Relaxed structures from a DFT study of a regular Si-N bond near the interface of nitrided SiO2 on Si(001)

They can include metastable forms and reference structures, such as a clean host or a free molecule. Learned potentials proposed many of the starting structures, and made any amorphous part.

A reaction's end (H7N9O79Si169), relaxed in HSE06:
264
Lattice="12.1738 0 0 0 12.1738 0 0.1774 0.0424 29.7856" pbc="T T T"
O 0.74 5.695 0.191
O 4.834 9.743 0.233
Si 10.424 11.65 0.233
O 7.292 2.585 0.401
H 0.825 11.99 0.422
Si 8.841 3.056 0.558
Si 4.03 5.348 0.582
Si 10.814 7.914 0.598
Si 6.31 10.356 0.559
Si 5.836 1.931 0.68
O 1.325 3.339 0.748
Si 8.546 7.014 0.748
Si 2.147 0.325 0.754
Si 3.4 9.215 0.804
Si 0.1 6.347 1.587
Si 9.872 1.265 1.714
Si 11.008 9.924 1.781
Si 1.557 2.238 1.934
Si 4.92 3.674 1.935
Si 8.681 4.976 1.888
Si 3.783 7.24 1.923
Si 7.404 8.684 1.875
Si 6.167 0.021 1.991
Si 2.699 10.866 2.227
Si 11.719 1.807 3.128
Si 10.607 5.452 3.114
Si 8.101 0.618 3.198
Si 6.814 4.329 3.205
Si 1.869 6.749 3.167
Si 5.627 7.923 3.238
Si 9.236 9.301 3.228
Si 0.669 10.349 3.245
Si 3.199 3.034 3.369
Si 4.471 11.6 3.484
Si 7.443 2.469 4.532
Si 11.118 3.641 4.522
Si 9.909 7.343 4.452
Si 0.098 0.022 4.575
Si 2.497 4.923 4.567
Si 6.22 6.114 4.604
Si 1.301 8.533 4.591
Si 5.047 9.703 4.682
Si 8.65 11.031 4.659
Si 3.795 1.251 4.751
Si 9.269 3.075 5.893
Si 0.711 4.27 5.938
Si 4.35 5.52 5.918
Si 8.092 6.726 5.882
Si 11.658 7.926 5.927
Si 3.149 9.134 5.946
Si 1.908 0.621 5.982
Si 5.662 1.871 5.991
Si 6.851 10.356 6.011
Si 10.485 11.608 5.982
Si 6.215 0.017 7.333
Si 9.859 1.267 7.298
Si 1.317 2.466 7.314
Si 4.984 3.704 7.299
Si 8.659 4.903 7.266
Si 0.095 6.103 7.286
Si 3.752 7.315 7.31
Si 7.467 8.513 7.308
Si 11.074 9.747 7.305
Si 2.535 10.954 7.305
Si 6.814 4.321 8.638
Si 5.599 7.923 8.642
Si 8.047 0.629 8.66
Si 11.671 1.863 8.668
Si 3.152 3.073 8.655
Si 10.46 5.512 8.656
Si 1.921 6.702 8.659
Si 9.26 9.136 8.677
Si 0.726 10.333 8.668
Si 4.362 11.579 8.653
Si 3.734 1.231 9.993
Si 7.417 2.47 9.973
Si 11.078 3.699 10.01
Si 2.552 4.897 10.034
Si 6.2 6.123 10.036
Si 9.845 7.319 10.044
Si 1.308 8.506 10.042
Si 4.954 9.737 10.002
Si 8.631 10.964 10.012
Si 0.109 12.179 9.985
Si 5.574 1.853 11.3
Si 9.239 3.093 11.326
Si 6.779 10.346 11.34
Si 10.473 11.562 11.341
Si 1.917 0.6 11.362
Si 0.726 4.281 11.385
Si 4.37 5.538 11.41
Si 8.018 6.717 11.41
Si 11.652 7.921 11.416
Si 3.131 9.121 11.394
Si 9.879 1.254 12.615
Si 6.12 12.182 12.633
Si 1.349 2.434 12.711
Si 5.021 3.67 12.681
Si 8.624 4.865 12.748
Si 7.377 8.55 12.747
Si 2.459 10.933 12.744
Si 0.081 6.083 12.76
Si 3.746 7.352 12.828
Si 11.037 9.767 12.761
Si 7.998 0.656 13.843
Si 11.682 1.806 14.031
Si 3.221 3.046 14.016
Si 4.304 11.552 14.029
Si 6.806 4.242 14.109
Si 10.449 5.411 14.126
Si 1.859 6.728 14.143
Si 9.195 9.175 14.093
Si 5.6 7.972 14.192
Si 0.647 10.348 14.189
Si 7.438 2.346 15.349
Si 8.558 11.124 15.29
Si 3.782 1.214 15.375
Si 2.539 4.831 15.358
Si 9.805 7.281 15.372
Si 12.212 0.043 15.518
Si 11.068 3.55 15.477
Si 6.186 6.038 15.485
Si 4.984 9.873 15.539
Si 1.202 8.515 15.59
Si 5.785 1.261 16.603
Si 1.886 0.904 16.73
Si 9.39 2.395 16.66
Si 0.895 3.849 16.699
Si 4.183 5.817 16.701
Si 7.942 6.965 16.721
Si 6.646 11.206 16.67
Si 10.136 12.17 16.677
Si 3.207 8.887 16.794
Si 11.391 8.07 16.871
H 10.805 9.44 16.924
O 3.737 7.358 16.997
O 7.245 8.47 17.011
O 1.416 2.391 17.264
H 5.612 1.817 17.97
O 0.707 4.854 17.962
O 2.334 12.132 17.995
O 9.047 3.194 18.095
O 4.216 5.161 18.195
N 9.974 11.338 18.222
N 7.201 10.788 18.331
N 3.016 9.477 18.435
O 0.418 10.453 18.37
Si 7.042 9.089 18.511
Si 1.955 10.778 18.806
Si 8.408 6.669 19.017
O 5.569 8.741 19.037
Si 8.485 11.655 19.071
Si 11.184 7.447 19.217
Si 11.198 10.561 19.19
O 8.203 1.08 19.263
O 8.124 8.258 19.406
Si 8.385 2.68 19.485
Si 0.825 5.207 19.532
O 7.152 5.814 19.545
Si 4.071 8.731 19.607
Si 3.795 5.581 19.707
N 9.947 6.189 19.666
O 0.42 6.775 19.7
O 6.903 3.264 19.843
O 3.717 7.182 19.929
N 10.945 8.998 20.019
O 2.329 4.975 20.061
O 11.873 4.337 20.303
O 1.953 11.01 20.4
O 11.339 11.683 20.374
Si 6.522 4.695 20.512
O 4.927 4.886 20.631
O 8.763 11.137 20.584
Si 10.352 4.781 20.704
N 9.374 3.285 20.789
O 4.028 9.608 20.975
Si 10.086 11.655 21.4
Si 2.876 10.539 21.638
Si 10.692 8.98 21.752
O 7.241 4.944 21.941
O 9.813 0.877 22.07
O 9.366 8.189 22.214
Si 9.275 2.371 22.296
O 10.448 5.311 22.251
O 3.383 11.904 22.331
O 10.474 10.463 22.39
O 11.986 8.387 22.53
O 2.112 9.63 22.719
O 7.802 2.2 22.996
O 5.735 0.531 23.053
O 10.326 2.982 23.343
Si 6.901 5.673 23.338
O 5.301 5.59 23.42
O 7.313 7.233 23.426
Si 4.213 0.316 23.571
Si 10.894 4.471 23.569
Si 0.885 9.029 23.557
O 0.318 4.465 23.733
Si 8.62 8.167 23.66
Si 6.894 1.232 23.947
O 2.789 5.274 24.078
O 3.747 1.764 24.168
O 8.224 9.635 24.245
O 7.606 4.852 24.536
O 0.263 10.201 24.457
O 7.787 0.057 24.55
Si 4.289 5.456 24.645
H 9.504 7.531 24.635
O 1.359 7.875 24.582
Si 1.487 4.664 24.818
O 4.085 11.403 24.764
O 10.198 5.011 24.915
O 10.147 11.366 24.963
Si 8.591 10.966 25.103
O 6.101 1.976 25.183
Si 4.552 2.471 25.419
O 4.602 4.089 25.45
O 4.501 6.78 25.549
O 1.801 3.303 25.619
Si 8.781 4.684 25.633
Si 11.55 10.901 25.583
O 5.252 9.406 25.925
O 1.06 5.687 25.976
Si 0.835 7.263 25.986
O 11.433 7.473 26.225
Si 4.304 10.704 26.188
O 0.221 12.143 26.162
O 8.732 3.207 26.273
Si 5.179 7.889 26.515
O 8.274 10.759 26.672
O 8.596 5.724 26.827
O 11.209 9.931 26.836
O 2.936 10.114 26.846
N 3.746 2.066 26.914
O 6.66 7.455 26.915
O 10.724 1.744 27.081
Si 2.217 2.859 27.122
O 1.601 7.914 27.235
O 4.866 11.822 27.227
O 9.169 8.243 27.266
Si 10.763 8.461 27.309
Si 12.028 0.887 27.449
Si 9.284 2.306 27.504
Si 8.093 7.07 27.52
O 1.103 1.864 27.715
O 4.184 7.971 27.792
Si 2.793 8.808 27.804
N 8.212 1.025 27.868
H 7.273 1.384 28.02
Si 4.31 0.927 28.066
O 2.254 4.135 28.135
Si 8.217 11.501 28.106
H 12.279 11.181 28.608
O 9.535 3.273 28.802
O 11.324 8.188 28.788
N 11.734 12.024 28.761
O 5.502 1.602 28.944
O 6.912 10.918 28.861
O 3.179 0.523 29.139
O 7.971 6.806 29.093
H 5.085 5.611 29.19
O 9.354 11.042 29.178
O 2.505 9.202 29.338
Si 2.079 4.625 29.68
